Simulation summary

When a Se-for-O substitution in beta-gallium sesquioxide (C2/m, no. 12) (global-minimum configuration found for each charge state) is calculated with DFT-HSE06 (remark: not checked against measurements), the ΔE_form at ε_vol = -1.5% (hydrostatic), q = +2, E_F at VBM is 234 meV, the ΔE_form at ε_vol = +1.5% (hydrostatic), q = +2, E_F at VBM is -234 meV, the ΔE_form (-2% biaxial strain, (001) plane, q = +2, E_F at VBM) is 273 meV, the ΔE_form (+2% biaxial strain, (001) plane, q = +2, E_F at VBM) is -77 meV, the change in defect formation energy at -1% strain under uniaxial stress along [100], charge state +2, Fermi level at the VBM is -23 meV and the change in defect formation energy at +1% strain under uniaxial stress along [100], charge state +2, Fermi level at the VBM is 26 meV.
We ran DFT-HSE06 on a C-on-Si antisite defect next to an O-for-C substitution in 4H-carborundum (global-minimum configuration found for each charge state) (remark: not checked against measurements) and found that its ΔE_f (q = 0) at a hydrostatic volume change ΔV/V_0 = -1.5% is -174 meV, its ΔE_f (q = 0) at a hydrostatic volume change ΔV/V_0 = +1.5% is 165 meV, its E_form(ε_biax = -2%) − E_form(ε_biax = 0), (001) plane, q = 0 is -310 meV, its E_form(ε_biax = +2%) − E_form(ε_biax = 0), (001) plane, q = 0 is 190 meV, its ΔE_form (-1% strain, uniaxial stress ∥ [100], q = 0, most stable orientation) is -186 meV and its ΔE_form (+1% strain, uniaxial stress ∥ [100], q = 0, most stable orientation) is -24 meV.